DFT results

With LAK with a full core hole on r²SCAN geometries, we obtain for an O atom (neighbours Ga at 1.86 Å (which has 4 O), Ga at 1.91 Å (4 O), In at 2.10 Å (5 O); 1.48 Å from the defect) at an O vacancy (charge +2; the missing O was bonded to 1 In and 2 Ga; nearest metals Ga at 1.9 Å, In at 2.0 Å, Ga at 2.2 Å, In at 2.9 Å and Ga at 3.6 Å) in amorphous In-Ga-Zn oxide (In:Ga:Zn = 2:3:1) (1 eV broadening, energy scale calibrated to ZnO's measured peak) (remark: not checked against measurements; a learned potential made the glass; includes a lasting rearrangement of the glass) an O K-edge σ$_{abs}$ at peak 1 of 4 of 0.96 Mb, a X-ray absorption cross-section σ at the 2nd of 4 O K-edge peaks of 1.02 Mb, an O K-edge NEXAFS cross section at the 3rd of 4 maxima of 0.56 Mb and an O K-edge absorption cross section at the 4th of 4 peaks of 0.39 Mb.
Calculations on the aqueous species Cu(NH$_{3}$)$_{4}$(H$_{2}$O)³⁺ (square pyramidal, singlet) with B3LYP-D4/C-PCM with 12 explicit outer waters yield an average Cu–N(NH₃) bond distance of 1.918 Å, a mean bond length ⟨Cu–O$_{w}$⟩ of 2.341 Å, a number of solute–outer water hydrogen bonds with the solute as donor of 13 and a H-bond count with outer waters (solute as acceptor) of 1.